| compound | system | functional | remark | C 1s XPS peak position on a binding-energy scale zeroed at the adsorbate-free surface's vacuum level and calibrated with one measured line [eV] |
|---|---|---|---|---|
| amorphous SiO2 with 4.1 OH groups/nm² | C atom (in a molecule with no bond to the surface; bonded to H, N and C; one of 2 alike) of intact adsorbed pyrrole, adsorbed at an areal density of 0.69/nm² | PBEsol ΔSCF on r2SCAN+rVV10 geometries | its lab check passed, but had no case like this; one small patch, and a learned potential made the glass; the surface is metastable, as it has a lower form | 290.87 |